1. V_Ga close to the coherent In0.5Ga0.5As/InP(001) heterointerface, In0.5Ga0.5As strained to InP, 2.3 Å deep in In0.5Ga0.5As, measured from interface 1, 4-fold coordinated by As: HISS (remark: one site in one model; one charge is only metastable; the defect moves or rebonds away from this site; not converged with the cell's size; the same calculation in HSE06 missed its lab check) E_t − E_v (+2/+1), In0.5Ga0.5As -0.32 eV, E_t − E_v (+1/0), In0.5Ga0.5As 0.85 eV, E_t − E_v (0/-1), In0.5Ga0.5As 0.98 eV
2. interstitial O near the interface of Al2O3 on cation-terminated In0.5Ga0.5As(001), 9.0 Å into the In0.5Ga0.5As from interface 2, the lower cation-terminated (001) face of In0.5Ga0.5As against Al2O3, bonded to 1 As + 1 Ga at charge 0, bonded to 2 Ga + 2 In at charge -2: HSE06 (remark: one site in one model; one charge is only metastable; its depth differs with its charge; this method missed its lab check) E_t − E_v (0/-2), In0.5Ga0.5As 1.11 eV, depth of the (0/-2) level below the In0.5Ga0.5As conduction band minimum -0.59 eV, defect level (0/-2) above E_V of a-Al2O3 2.98 eV, thermodynamic transition level (0/-2), energy below the conduction band minimum of amorphous Al2O3 2.45 eV